Compound	Space group	System	Theory	Remark	Result
Al3In4Sb7	Cm, monoclinic	Bi_{Sb} (site 5 of 7), 1 in 21	hybrid DFT (HSE06)	doubtful: it includes the strain energy of another functional's geometry	ΔE_sub 0.42 eV
Ni2B	Fm-3m, cubic	-	PET-OMat-S (machine-learned potential)	-	lowest optical-branch frequency at the BZ center (negative for an imaginary mode) 310.2 cm^-1